Compound & Symmetry & Case & Theory & Remark & Result \\
\hline
InVN$_{2}$Cl$_{2}$ & Cm, No. 8 & (100) in-plane biaxial strain of -3% & PBE+D3(BJ) & - & maximum distance from N to its first-shell neighbors 2.111 angstrom; lattice strain Δd/d$_{0}$ of the (100) planes 2.217 % \\
AlB$_{3}$N$_{3}$P & Cm, No. 8 & -1.5% [001] uniaxial strain & DFT (LDA) & - & maximum distance from N to its first-shell neighbors 1.614 angstrom; avg. transverse strain ε$_{T}$ 0.207 % \\
Ag$_{2}$PNS$_{4}$ & Cm, No. 8 & (001) in-plane biaxial strain of -0.8% & PBE+D3(BJ) & - & maximum distance from N to its first-shell neighbors 1.649 angstrom; lattice strain Δd/d$_{0}$ of the (001) planes 0.926 % \\
NbWCN & Pmm2, No. 25 & (010) in-plane biaxial strain of -3% & DFT (PBEsol) & - & maximum distance from N to its first-shell neighbors 2.183 angstrom; lattice strain Δd/d$_{0}$ of the (010) planes 2.044 % \\
HfSi$_{2}$N$_{4}$ & Cc, No. 9 & under 6 GPa & DFT (PBEsol) & - & maximum distance from N to its first-shell neighbors 1.891 angstrom; (V − V$_{0}$)/V$_{0}$ -2.894 % \\
Ge$_{3}$Si$_{3}$N$_{8}$ & Cc, No. 9 & (001) in-plane biaxial strain of +2.4% & DFT (PBE) & - & maximum distance from N to its first-shell neighbors 1.906 angstrom; lattice strain Δd/d$_{0}$ of the (001) planes -1.289 % \\
ZrRu$_{2}$Nb$_{2}$N$_{5}$ & Imm2, No. 44 & under 10 GPa & DFT (PBE) & - & maximum distance from N to its first-shell neighbors 2.287 angstrom; (V − V$_{0}$)/V$_{0}$ -3.124 % \\
AlGa$_{2}$N$_{3}$ & Cmc2$_{1}$, No. 36 & +2.4% [010] uniaxial strain & DFT (PBEsol) & - & maximum distance from N to its first-shell neighbors 1.963 angstrom; avg. transverse strain ε$_{T}$ -0.569 % \\
HfNbN$_{2}$ & Cm, No. 8 & (001) in-plane biaxial strain of -1% & DFT (r2SCAN) & - & maximum distance from N to its first-shell neighbors 2.388 angstrom; lattice strain Δd/d$_{0}$ of the (001) planes 1.351 % \\
GeSi2N4 & Imma & -0.8% biaxial strain in the (001) plane & DFT (PBE) & - & maximum distance from N to its first-shell neighbors 2.000 angstrom; lattice strain Δd/d$_{0}$ of the (001) planes 0.586 % \\
In$_{2}$NSb & Cm, No. 8 & -3.6% [100] uniaxial strain & DFT (PBEsol) & - & maximum distance from N to its first-shell neighbors 2.251 angstrom; avg. transverse strain ε$_{T}$ 1.141 % \\
TaNb$_{2}$N$_{3}$ & P2$_{1}$/m, No. 11 & +2% [001] uniaxial strain & DFT (r2SCAN) & - & maximum distance from N to its first-shell neighbors 2.318 angstrom; avg. transverse strain ε$_{T}$ -0.952 % \\
AsAl$_{2}$BN$_{4}$ & Pm, No. 6 & (001) in-plane biaxial strain of +0.75% & DFT (PBE) & - & maximum distance from N to its first-shell neighbors 2.070 angstrom; lattice strain Δd/d$_{0}$ of the (001) planes -0.479 % \\
Nb3N5 & Cmcm & +2.4% uniaxial strain along [100] & DFT (PBE) & - & maximum distance from N to its first-shell neighbors 2.298 angstrom; avg. transverse strain ε$_{T}$ -0.845 % \\
SiGe$_{5}$N$_{8}$ & Pm, No. 6 & (001) in-plane biaxial strain of +0.75% & DFT (r2SCAN) & - & maximum distance from N to its first-shell neighbors 1.874 angstrom; lattice strain Δd/d$_{0}$ of the (001) planes -0.604 % \\
Hf$_{3}$TiN$_{2}$ & Amm2, No. 38 & -1.2% [001] uniaxial strain & DFT (PBEsol) & - & maximum distance from N to its first-shell neighbors 2.227 angstrom; avg. transverse strain ε$_{T}$ 0.244 % \\
In$_{3}$AlN$_{4}$ & Pm, No. 6 & (001) in-plane biaxial strain of -1.5% & DFT (r2SCAN) & - & maximum distance from N to its first-shell neighbors 2.224 angstrom; lattice strain Δd/d$_{0}$ of the (001) planes 1.271 % \\
Mn$_{5}$Co$_{3}$N$_{2}$ & Pmm2, No. 25 & - & DFT (LDA) & doubtful & maximum distance from N to its first-shell neighbors 1.850 angstrom \\
VWN$_{2}$ & Amm2, No. 38 & - & DFT (PBEsol) & - & maximum distance from N to its first-shell neighbors 2.143 angstrom \\
ZrTi$_{2}$N$_{3}$ & Immm, No. 71 & (001) in-plane biaxial strain of -3% & DFT (r2SCAN) & - & maximum distance from N to its first-shell neighbors 2.232 angstrom; lattice strain Δd/d$_{0}$ of the (001) planes 2.081 % \\
Ta2NbCN2 & Pm & +1.5% uniaxial strain along [010] & DFT (r2SCAN) & - & maximum distance from N to its first-shell neighbors 2.212 angstrom; avg. transverse strain ε$_{T}$ -0.269 % \\
TaNb$_{2}$CN$_{2}$ & Imm2, No. 44 & (010) in-plane biaxial strain of +2% & DFT (PBE) & - & maximum distance from N to its first-shell neighbors 2.400 angstrom; lattice strain Δd/d$_{0}$ of the (010) planes -0.846 % \\
In$_{3}$GaN$_{4}$ & Pm, No. 6 & (010) in-plane biaxial strain of -1% & DFT (PBEsol) & - & maximum distance from N to its first-shell neighbors 2.175 angstrom; lattice strain Δd/d$_{0}$ of the (010) planes 0.886 % \\
Mg$_{2}$GeSiN$_{4}$ & Pc, No. 7 & +1.2% [100] uniaxial strain & DFT (PBEsol) & - & maximum distance from N to its first-shell neighbors 2.123 angstrom; avg. transverse strain ε$_{T}$ -0.253 % \\
Sc2AlN3 & Immm & +3% biaxial strain in the (001) plane & DFT (r2SCAN) & - & maximum distance from N to its first-shell neighbors 2.292 angstrom; lattice strain Δd/d$_{0}$ of the (001) planes -1.107 % \\
Hf3Si3N8 & C2 & at 10 GPa & DFT (r2SCAN) & - & maximum distance from N to its first-shell neighbors 1.832 angstrom; (V − V$_{0}$)/V$_{0}$ -4.781 % \\
GeSiN$_{2}$O & Cm, No. 8 & (001) in-plane biaxial strain of -1% & DFT (PBEsol) & - & maximum distance from N to its first-shell neighbors 1.834 angstrom; lattice strain Δd/d$_{0}$ of the (001) planes 0.244 % \\
ScBN2 & Cm & +0.8% biaxial strain in the (100) plane & DFT (PBEsol) & - & maximum distance from N to its first-shell neighbors 2.321 angstrom; lattice strain Δd/d$_{0}$ of the (100) planes -0.478 % \\
La$_{8}$N$_{4}$S$_{3}$Se$_{3}$ & Pm, No. 6 & (001) in-plane biaxial strain of -1.5% & DFT (PBEsol) & - & maximum distance from N to its first-shell neighbors 2.407 angstrom; lattice strain Δd/d$_{0}$ of the (001) planes 1.240 % \\
Zr3MoN4 & Cmmm & -0.75% uniaxial strain along [010] & DFT (PBEsol) & - & maximum distance from N to its first-shell neighbors 2.246 angstrom; avg. transverse strain ε$_{T}$ 0.119 % \\
W$_{2}$VCrN$_{4}$ & Pmm2, No. 25 & -1% [100] uniaxial strain & DFT (PBE) & - & maximum distance from N to its first-shell neighbors 2.158 angstrom; avg. transverse strain ε$_{T}$ 0.236 % \\
GeSi$_{5}$N$_{8}$ & Pm, No. 6 & -1.5% [010] uniaxial strain & DFT (PBE) & - & maximum distance from N to its first-shell neighbors 1.844 angstrom; avg. transverse strain ε$_{T}$ 0.272 % \\